Relaxed structures from a DFT study of interstitial V at the perfect screw dislocation in Si (Fd-3m)

They can include metastable forms and reference structures, such as a clean host or a free molecule. Learned potentials proposed many of the starting structures, and made any amorphous part.

The defect in the dipole's cell (Si576V, charge +2, net moment 3 μB), relaxed in r2SCAN:
577
Lattice="20.3435 -18.8596 1.9249 19.8426 18.8596 -1.9245 0 0 15.3992" pbc="T T T"
Si 28.89 9.816 -0.956
Si 13.286 8.967 -0.691
Si 26.655 9.077 -0.734
Si 13.278 6.609 -0.625
Si 15.505 9.771 -0.554
Si 24.411 13.008 -0.575
Si 17.763 5.875 -0.464
Si 24.439 5.927 -0.536
Si 19.981 6.681 -0.453
Si 19.973 9.038 -0.495
Si 22.194 9.843 -0.537
Si 15.502 12.129 -0.52
Si 22.188 12.202 -0.485
Si 17.721 12.932 -0.445
Si 17.789 3.521 -0.323
Si 17.703 15.287 -0.312
Si 19.914 16.104 -0.291
Si 13.568 -0.454 0.048
Si 15.731 0.363 -0.029
Si 39.063 0.385 0.012
Si 19.853 18.456 -0.041
Si 5.596 0.438 0.082
Si 28.793 0.547 0.301
Si 24.646 -3.516 0.38
Si 13.501 -2.812 0.36
Si 5.486 2.783 0.361
Si 34.533 3.476 0.392
Si 26.864 -2.7 0.539
Si 32.313 2.66 0.515
Si 11.316 -3.702 0.644
Si 7.717 3.504 0.611
Si 11.305 -6.021 0.719
V 29.015 -4.407 0.719
Si 7.709 5.878 0.708
Si 29.132 -6.824 0.849
Si 30.016 6.673 0.847
Si 30.021 9.032 0.922
Si 9.053 -6.685 1.044
Si 9.941 8.987 0.997
Si 9.93 6.628 1.06
Si 31.347 -5.905 1.177
Si 27.754 3.69 1.245
Si 27.764 6.009 1.17
Si 12.163 9.77 1.188
Si 25.545 9.849 1.238
Si 31.358 -3.472 1.315
Si 12.203 2.675 1.35
Si 14.409 5.844 1.344
Si 25.544 12.214 1.3
Si 6.763 -2.665 1.378
Si 16.631 6.644 1.437
Si 23.323 6.705 1.4
Si 16.627 9.001 1.388
Si 23.318 9.063 1.37
Si 18.847 9.804 1.43
Si 14.38 12.915 1.391
Si 4.545 -3.487 1.501
Si 33.607 -2.794 1.532
Si 25.572 2.788 1.516
Si 14.422 3.485 1.491
Si 21.104 5.902 1.478
Si 18.838 12.16 1.475
Si 21.056 12.966 1.463
Si 10.283 -0.551 1.603
Si 18.914 2.735 1.634
Si 21.126 3.545 1.611
Si 21.03 15.32 1.606
Si 33.467 -0.446 1.816
Si 25.504 0.421 1.823
Si 23.336 -0.382 1.909
Si 2.199 0.415 1.908
Si 12.402 0.351 1.883
Si 18.986 0.385 1.901
Si 35.701 0.36 1.913
Si 16.779 -0.431 1.953
Si 6.675 -0.341 2.029
Si 19.159 -16.122 2.184
Si 21.37 -15.308 2.205
Si 21.278 -3.542 2.201
Si 16.829 -2.784 2.186
Si 23.489 -2.724 2.241
Si 21.346 -12.952 2.336
Si 19.084 -6.701 2.339
Si 21.302 -5.896 2.349
Si 14.617 -3.589 2.29
Si 35.657 2.705 2.269
Si 4.362 3.572 2.287
Si 16.884 -12.219 2.376
Si 23.565 -12.152 2.411
Si 16.874 -9.86 2.426
Si 23.56 -9.793 2.442
Si 19.096 -9.058 2.383
Si 14.629 -5.944 2.421
Si 14.66 -13.021 2.467
Si 25.781 -6.637 2.51
Si 10.152 -2.774 2.512
Si 12.413 -9.089 2.624
Si 25.782 -8.993 2.584
Si 12.414 -6.741 2.631
Si 31.158 3.486 2.56
Si 28.021 -5.9 2.743
Si 28.073 -3.468 2.738
Si 8.813 2.865 2.658
Si 31.153 5.852 2.697
Si 28.815 0.568 2.822
Si 8.709 0.56 2.933
Si 28.892 9.83 2.9
Si 7.933 -5.867 3.035
Si 32.499 -6.731 3.12
Si 28.909 2.876 3.087
Si 11.064 5.838 3.05
Si 26.662 9.075 3.143
Si 7.945 -3.498 3.155
Si 11.062 3.474 3.187
Si 13.283 6.636 3.228
Si 26.662 6.717 3.155
Si 13.28 9.001 3.164
Si 30.293 -2.725 3.307
Si 24.441 5.927 3.32
Si 15.506 9.78 3.297
Si 22.192 9.836 3.309
Si 15.497 12.137 3.331
Si 24.408 12.998 3.263
Si 24.458 3.568 3.444
Si 17.756 5.868 3.383
Si 19.976 6.674 3.392
Si 19.971 9.031 3.352
Si 22.187 12.194 3.362
Si 17.717 12.94 3.406
Si 34.719 -3.591 3.46
Si 3.395 -2.719 3.482
Si 15.562 2.697 3.472
Si 17.778 3.511 3.522
Si 17.697 15.296 3.544
Si 36.932 -2.782 3.553
Si 22.246 2.766 3.556
Si 19.908 16.107 3.564
Si 26.772 -0.326 3.703
Si 3.242 -0.379 3.824
Si 36.877 -0.429 3.788
Si 15.603 0.355 3.828
Si 22.291 0.415 3.825
Si 39.084 0.385 3.837
Si 19.834 18.458 3.833
Si 13.378 -0.46 3.93
Si 20.101 -0.403 3.853
Si 5.407 0.435 3.9
Si 32.512 0.374 3.871
Si 22.495 -16.095 4.104
Si 18.033 -15.346 4.142
Si 17.951 -3.569 4.124
Si 20.163 -2.754 4.1
Si 24.614 -3.496 4.236
Si 13.487 -2.804 4.209
Si 30.392 -0.504 4.183
Si 5.473 2.793 4.212
Si 18.007 -12.988 4.28
Si 24.687 -12.933 4.338
Si 20.227 -12.182 4.271
Si 20.218 -9.824 4.31
Si 15.752 -6.725 4.334
Si 22.434 -6.662 4.296
Si 17.97 -5.924 4.258
Si 34.527 3.496 4.256
Si 13.541 -12.24 4.438
Si 15.757 -9.083 4.367
Si 22.44 -9.021 4.353
Si 24.658 -5.856 4.396
Si 26.81 -2.638 4.427
Si 32.306 2.696 4.397
Si 26.91 -12.154 4.511
Si 13.538 -9.886 4.503
Si 26.911 -9.799 4.524
Si 11.255 -3.526 4.459
Si 7.658 3.682 4.497
Si 11.264 -5.901 4.555
Si 7.671 6.001 4.572
Si 29.172 -6.699 4.71
Si 30.021 6.655 4.688
Si 29.142 -9.057 4.776
Si 9.936 9.018 4.829
Si 30.019 9.018 4.765
Si 9.048 -6.667 4.902
Si 9.923 6.66 4.899
Si 31.412 -6.011 5.039
Si 27.804 5.89 5.034
Si 31.453 -3.693 5.134
Si 27.814 3.516 5.132
Si 12.163 9.774 5.07
Si 25.53 9.872 5.086
Si 6.772 -2.697 5.198
Si 12.214 2.644 5.229
Si 14.409 5.833 5.191
Si 23.314 6.706 5.249
Si 16.628 8.998 5.236
Si 23.313 9.064 5.219
Si 25.529 12.226 5.154
Si 4.552 -3.504 5.338
Si 14.431 3.469 5.344
Si 21.096 5.906 5.326
Si 16.631 6.639 5.287
Si 18.85 9.803 5.277
Si 18.843 12.161 5.32
Si 14.391 12.914 5.257
Si 21.063 12.969 5.31
Si 33.626 -2.8 5.397
Si 25.583 2.79 5.373
Si 8.69 0.53 5.453
Si 18.906 2.736 5.479
Si 21.116 3.55 5.456
Si 21.042 15.326 5.451
Si 6.571 -0.374 5.733
Si 33.674 -0.441 5.702
Si 18.966 0.384 5.726
Si 25.687 0.445 5.656
Si 16.776 -0.434 5.755
Si 23.463 -0.373 5.754
Si 2.197 0.414 5.807
Si 35.839 0.368 5.774
Si 12.299 0.32 5.878
Si 19.167 -16.124 6.029
Si 16.822 -2.785 6.024
Si 21.379 -15.315 6.05
Si 14.612 -3.594 6.134
Si 21.284 -3.53 6.061
Si 23.497 -2.715 6.114
Si 35.681 2.707 6.112
Si 4.359 3.572 6.142
Si 21.354 -12.959 6.184
Si 16.886 -12.209 6.229
Si 19.099 -9.05 6.236
Si 19.091 -6.693 6.191
Si 21.311 -5.887 6.2
Si 14.665 -13.008 6.328
Si 23.573 -12.157 6.26
Si 16.878 -9.852 6.278
Si 23.564 -9.8 6.29
Si 14.628 -5.948 6.262
Si 12.407 -9.088 6.446
Si 25.79 -9.018 6.424
Si 12.405 -6.731 6.433
Si 25.786 -6.655 6.357
Si 28.022 -3.503 6.424
Si 8.821 2.752 6.363
Si 31.129 3.489 6.44
Si 28.009 -5.87 6.545
Si 10.162 -2.884 6.505
Si 31.137 5.858 6.556
Si 30.373 -0.561 6.686
Si 28.89 9.816 6.743
Si 10.265 -0.579 6.782
Si 7.916 -5.862 6.894
Si 30.266 -2.868 6.945
Si 11.044 5.841 6.887
Si 32.515 -6.731 7.016
Si 7.914 -3.497 7.034
Si 11.029 3.474 7.007
Si 26.653 6.729 6.957
Si 13.289 8.961 7.009
Si 26.655 9.077 6.965
Si 28.92 2.766 7.078
Si 13.279 6.607 7.074
Si 15.507 9.769 7.147
Si 24.41 13.008 7.124
Si 17.763 5.875 7.235
Si 24.438 5.93 7.162
Si 19.981 6.681 7.246
Si 19.973 9.038 7.205
Si 22.195 9.841 7.161
Si 15.509 12.127 7.182
Si 22.187 12.201 7.215
Si 34.729 -3.592 7.315
Si 3.415 -2.721 7.324
Si 15.579 2.706 7.33
Si 24.448 3.575 7.29
Si 17.726 12.931 7.256
Si 36.934 -2.781 7.419
Si 22.237 2.768 7.396
Si 17.79 3.521 7.376
Si 17.712 15.287 7.391
Si 19.919 16.104 7.41
Si 32.408 0.335 7.575
Si 22.283 0.415 7.628
Si 13.568 -0.453 7.748
Si 3.373 -0.378 7.681
Si 20.078 -0.402 7.68
Si 26.671 -0.366 7.7
Si 36.881 -0.431 7.687
Si 15.732 0.364 7.67
Si 39.068 0.388 7.712
Si 19.856 18.456 7.659
Si 5.597 0.439 7.78
Si 20.147 -2.752 7.947
Si 22.49 -16.092 7.965
Si 18.047 -15.336 7.988
Si 17.937 -3.564 7.971
Si 28.785 0.546 7.991
Si 18.016 -12.982 8.128
Si 20.233 -12.179 8.116
Si 22.435 -6.664 8.147
Si 17.962 -5.92 8.105
Si 24.644 -3.505 8.091
Si 13.502 -2.812 8.059
Si 5.487 2.784 8.06
Si 34.532 3.477 8.093
Si 24.69 -12.931 8.197
Si 20.222 -9.823 8.158
Si 15.751 -9.08 8.218
Si 22.443 -9.021 8.199
Si 15.743 -6.723 8.184
Si 24.657 -5.863 8.24
Si 26.862 -2.689 8.241
Si 32.313 2.658 8.217
Si 13.527 -12.226 8.291
Si 11.316 -3.702 8.344
Si 7.717 3.507 8.309
Si 26.904 -12.132 8.406
Si 13.523 -9.862 8.351
Si 26.909 -9.781 8.396
Si 11.305 -6.02 8.419
Si 7.71 5.882 8.403
Si 29.15 -6.674 8.534
Si 30.016 6.675 8.546
Si 29.144 -9.038 8.618
Si 30.021 9.033 8.621
Si 9.053 -6.685 8.743
Si 9.928 9.013 8.668
Si 9.925 6.648 8.75
Si 31.361 -5.898 8.884
Si 27.753 3.694 8.944
Si 27.764 6.012 8.869
Si 12.162 9.758 8.888
Si 25.545 9.85 8.938
Si 31.363 -3.523 8.978
Si 12.203 2.675 9.048
Si 14.41 5.843 9.044
Si 25.543 12.214 9
Si 6.762 -2.665 9.078
Si 16.632 6.642 9.137
Si 23.323 6.706 9.1
Si 16.627 8.999 9.088
Si 23.318 9.065 9.07
Si 18.847 9.803 9.13
Si 14.382 12.912 9.092
Si 4.544 -3.488 9.201
Si 33.593 -2.798 9.232
Si 25.567 2.806 9.219
Si 14.423 3.484 9.191
Si 21.104 5.903 9.177
Si 18.837 12.159 9.177
Si 21.055 12.965 9.165
Si 10.283 -0.551 9.303
Si 18.914 2.736 9.334
Si 21.125 3.546 9.311
Si 21.03 15.32 9.308
Si 33.488 -0.453 9.514
Si 25.492 0.449 9.523
Si 23.332 -0.376 9.61
Si 2.201 0.415 9.608
Si 12.402 0.351 9.583
Si 18.986 0.386 9.601
Si 35.71 0.364 9.613
Si 16.779 -0.43 9.653
Si 6.675 -0.341 9.728
Si 19.162 -16.12 9.884
Si 21.372 -15.306 9.904
Si 21.27 -3.539 9.903
Si 16.828 -2.783 9.885
Si 23.478 -2.718 9.942
Si 21.349 -12.951 10.035
Si 19.083 -6.7 10.037
Si 21.3 -5.894 10.044
Si 14.616 -3.588 9.99
Si 35.661 2.707 9.968
Si 4.362 3.573 9.986
Si 16.884 -12.218 10.076
Si 23.567 -12.149 10.109
Si 16.874 -9.86 10.126
Si 23.564 -9.791 10.14
Si 19.095 -9.057 10.082
Si 14.63 -5.943 10.121
Si 14.661 -13.021 10.166
Si 25.788 -6.63 10.208
Si 10.152 -2.774 10.211
Si 12.414 -9.088 10.323
Si 25.783 -8.985 10.275
Si 12.414 -6.74 10.331
Si 28.054 -3.496 10.268
Si 31.158 3.488 10.258
Si 28.023 -5.863 10.392
Si 8.812 2.866 10.355
Si 31.153 5.853 10.396
Si 28.804 0.574 10.503
Si 8.709 0.56 10.632
Si 28.892 9.831 10.6
Si 7.932 -5.867 10.734
Si 11.061 5.843 10.739
Si 32.512 -6.751 10.802
Si 28.909 2.879 10.785
Si 26.662 9.076 10.843
Si 7.944 -3.498 10.855
Si 30.254 -2.754 10.912
Si 11.06 3.477 10.883
Si 13.283 6.633 10.93
Si 26.662 6.719 10.855
Si 13.278 8.996 10.862
Si 24.439 5.934 11.023
Si 15.504 9.777 10.997
Si 22.192 9.836 11.01
Si 15.493 12.133 11.03
Si 24.408 12.998 10.964
Si 34.723 -3.592 11.144
Si 24.455 3.579 11.147
Si 17.756 5.867 11.084
Si 19.976 6.675 11.093
Si 19.971 9.032 11.052
Si 22.187 12.194 11.063
Si 17.713 12.939 11.109
Si 3.395 -2.72 11.183
Si 15.562 2.698 11.172
Si 17.778 3.511 11.222
Si 17.693 15.295 11.244
Si 36.933 -2.784 11.252
Si 22.245 2.77 11.257
Si 19.905 16.105 11.266
Si 26.764 -0.314 11.393
Si 3.242 -0.38 11.524
Si 36.882 -0.431 11.486
Si 15.602 0.355 11.529
Si 22.29 0.419 11.526
Si 39.087 0.385 11.537
Si 19.832 18.456 11.534
Si 13.378 -0.46 11.63
Si 20.1 -0.401 11.555
Si 5.406 0.434 11.6
Si 32.51 0.367 11.554
Si 22.496 -16.094 11.804
Si 18.035 -15.344 11.842
Si 17.948 -3.568 11.825
Si 20.159 -2.753 11.801
Si 30.389 -0.531 11.823
Si 24.613 -3.493 11.93
Si 13.487 -2.804 11.909
Si 5.472 2.793 11.912
Si 18.008 -12.987 11.98
Si 24.687 -12.932 12.036
Si 20.228 -12.181 11.969
Si 20.218 -9.823 12.009
Si 22.439 -9.02 12.049
Si 15.752 -6.725 12.033
Si 22.426 -6.661 11.993
Si 17.97 -5.924 11.957
Si 26.82 -2.645 11.999
Si 34.525 3.492 11.954
Si 13.541 -12.239 12.137
Si 15.757 -9.082 12.066
Si 24.645 -5.853 12.08
Si 32.303 2.689 12.092
Si 26.91 -12.153 12.207
Si 13.538 -9.886 12.202
Si 26.909 -9.798 12.214
Si 11.255 -3.526 12.158
Si 7.657 3.68 12.196
Si 11.264 -5.9 12.255
Si 7.668 6 12.268
Si 29.152 -6.687 12.375
Si 30.02 6.655 12.387
Si 29.136 -9.047 12.46
Si 9.939 9.009 12.501
Si 30.019 9.018 12.464
Si 9.048 -6.666 12.602
Si 9.923 6.651 12.594
Si 31.398 -6.023 12.709
Si 31.434 -3.705 12.748
Si 27.804 5.89 12.733
Si 27.814 3.515 12.83
Si 12.159 9.774 12.768
Si 25.53 9.873 12.786
Si 6.773 -2.697 12.898
Si 12.213 2.645 12.926
Si 14.408 5.832 12.892
Si 16.627 8.998 12.935
Si 23.313 9.066 12.921
Si 25.53 12.227 12.854
Si 4.552 -3.504 13.039
Si 14.431 3.468 13.045
Si 21.096 5.907 13.027
Si 16.631 6.638 12.987
Si 23.314 6.709 12.952
Si 18.849 9.803 12.978
Si 18.842 12.161 13.021
Si 14.375 12.91 12.954
Si 21.062 12.969 13.011
Si 33.609 -2.803 13.068
Si 25.583 2.79 13.073
Si 8.689 0.53 13.153
Si 18.905 2.736 13.18
Si 21.116 3.551 13.158
Si 21.04 15.327 13.151
Si 25.69 0.444 13.349
Si 6.571 -0.373 13.433
Si 33.67 -0.446 13.389
Si 18.965 0.384 13.427
Si 16.776 -0.434 13.456
Si 23.465 -0.37 13.454
Si 2.196 0.411 13.508
Si 35.836 0.364 13.469
Si 12.298 0.321 13.577
Si 19.168 -16.124 13.728
Si 21.379 -15.316 13.75
Si 16.82 -2.785 13.725
Si 14.611 -3.594 13.834
Si 21.284 -3.53 13.759
Si 23.5 -2.713 13.807
Si 35.679 2.705 13.809
Si 4.356 3.567 13.842
Si 21.353 -12.959 13.883
Si 16.885 -12.211 13.928
Si 19.098 -9.051 13.935
Si 19.089 -6.694 13.892
Si 21.309 -5.887 13.898
Si 14.663 -13.011 14.027
Si 23.572 -12.158 13.959
Si 16.877 -9.853 13.978
Si 23.56 -9.801 13.988
Si 25.755 -6.654 14.047
Si 14.628 -5.949 13.962
Si 27.987 -3.464 14.014
Si 12.407 -9.088 14.146
Si 25.787 -9.019 14.113
Si 12.405 -6.731 14.132
Si 8.821 2.752 14.063
Si 31.129 3.489 14.136
Si 27.976 -5.891 14.208
Si 10.162 -2.884 14.204
Si 30.362 -0.525 14.344
Si 31.137 5.857 14.255
Si 10.265 -0.579 14.482
Si 7.916 -5.862 14.593
Si 30.307 -2.827 14.564
Si 11.045 5.839 14.586
Si 32.491 -6.728 14.695
Si 7.915 -3.497 14.734
Si 11.029 3.472 14.705
Si 26.653 6.728 14.657
Si 28.921 2.768 14.778
Si 34.707 -3.596 14.996
Si 3.414 -2.722 15.024
Si 15.579 2.706 15.031
Si 24.45 3.571 14.991
Si 36.918 -2.784 15.116
Si 22.238 2.768 15.096
Si 32.407 0.338 15.259
Si 22.285 0.414 15.328
Si 3.372 -0.378 15.382
Si 20.079 -0.403 15.38
Si 26.69 -0.376 15.387
Si 36.873 -0.434 15.386
Si 20.149 -2.753 15.647
Si 22.488 -16.095 15.665
Si 18.045 -15.338 15.686
Si 17.938 -3.564 15.671
Si 18.014 -12.984 15.827
Si 20.232 -12.181 15.816
Si 22.428 -6.666 15.847
Si 17.962 -5.921 15.806
Si 24.683 -12.938 15.897
Si 20.221 -9.824 15.858
Si 15.751 -9.081 15.918
Si 22.442 -9.023 15.899
Si 15.743 -6.724 15.884
Si 24.651 -5.87 15.941
Si 13.527 -12.227 15.99
Si 26.899 -12.148 16.106
Si 13.523 -9.863 16.05
Si 26.881 -9.798 16.094
Si 29.141 -9.152 16.329
